DFT results

Task: estimate the r2SCAN+rVV10 result for Cu2PSe3 in Pnnm.
Answer: shear modulus 24 GPa and Young's modulus 62 GPa

Q: What does r2SCAN+rVV10 give for RhW7Se16 in Amm2?
A: The shear modulus is 33 GPa and the Young's modulus is 80 GPa.

Q: What does LDA give for Ti10Ge3As3 in P-62m?
A: The shear modulus is 64 GPa and the Young's modulus is 168 GPa.

Task: estimate the r2SCAN result for Sm3GaO6 in Cmc21.
Answer: shear modulus 61 GPa and Young's modulus 161 GPa

Q: What does r2SCAN give for CrB-type tungsten monoboride?
A: The shear modulus is 209 GPa and the Young's modulus is 525 GPa.
Measurements on WB (Cmcm) find a Young's modulus of 608 GPa (β, orthorhombic Bf CrB-type).

Q: What does r2SCAN+rVV10 give for zinc rhodate spinel?
A: The shear modulus is 61 GPa and the Young's modulus is 167 GPa.

Q: What does r2SCAN give for Y12Co5Ga in Immm?
A: The shear modulus is 31 GPa and the Young's modulus is 79 GPa.

Q: What does r2SCAN give for Zr10Sn7 in P-31m?
A: The shear modulus is 59 GPa and the Young's modulus is 149 GPa.